First-principles data

When a freestanding HfO2 thin film with (111) orientation and 5 cation layers derived from the R3 bulk structure (indexed on a 5.1 × 5.1 × 5.1 Å cell, 1×2 cell, with 1 × (O²⁻ added on the positive face and O²⁻ taken off on the negative face) per 88 Å² cell, faces named by its polarization as cut) is calculated with r2SCAN+rVV10 (remark: not checked against measurements; the film left that phase as it relaxed, and what it became depends on the search), the effective coordination number in cation layer 1 (counted from the polarization's positive face) is 5.7, the effective coordination number in cation layer 2 (counted from the polarization's positive face) is 6.8, the effective coordination number in cation layer 3 (counted from the polarization's positive face) is 6.8, the effective coordination number in cation layer 4 (counted from the polarization's positive face) is 6.8 and the effective coordination number in cation layer 5 (counted from the polarization's positive face) is 5.7.
We ran r2SCAN+rVV10 on an isolated slab with 5 metal-atom layers built from bulk P42/nmc ZrO2 in the (101) orientation (indexed on a 3.6 × 3.6 × 5.2 Å cell, at -1.5% biaxial strain, bare) (remark: not checked against measurements) and found that its effective coordination number in cation layer 1 (counted from the surface, mean of both faces) is 6.3, its effective coordination number in cation layer 2 (counted from the surface, mean of both faces) is 7.1 and its effective coordination number in cation layer 3 (counted from the surface, mean of both faces) is 7.0.
When an unsupported (111) nanosheet comprising 5 cationic layers of orthorhombic Pca21-Hf0.5Zr0.5O2 (polar axis c, Hf and Zr in alternate planes, at +3% biaxial strain, bare) is calculated with r2SCAN+rVV10 (remark: not checked against measurements), the effective coordination number in cation layer 1 (counted from the polarization's positive face) is 5.4, the effective coordination number in cation layer 2 (counted from the polarization's positive face) is 6.4, the effective coordination number in cation layer 3 (counted from the polarization's positive face) is 6.4, the effective coordination number in cation layer 4 (counted from the polarization's positive face) is 6.5 and the effective coordination number in cation layer 5 (counted from the polarization's positive face) is 5.4.